Simulation summary

1. Ba3Ag4In4 (C2/m): r2SCAN unscreened free-carrier plasma energy ħω_p 3.42 eV, smallest principal Drude plasma energy ħω_p 2.52 eV, position of the lowest plasmon resonance 8.92 eV, plasmonic quality factor −ε1/ε2 at 633 nm 0.82, solar absorptance αs (opaque) 39 %, light transmittance τv of a 10 nm layer 46 %
2. CaMg8 (I4/mmm): r2SCAN unscreened free-carrier plasma energy ħω_p 5.90 eV, smallest principal Drude plasma energy ħω_p 5.63 eV, position of the lowest plasmon resonance 10.58 eV, plasmonic quality factor −ε1/ε2 at 633 nm 2.4, solar absorptance αs (opaque) 13 %, light transmittance τv of a 10 nm layer 29 %